DFT results

Rb3KPo2 in P-4m2; PBEsol+SOC (remark: doubtful: it includes the strain energy of another functional's geometry); energy of mixing from K2Po and Rb2Po in the Fm-3m structure: 3.242 meV/atom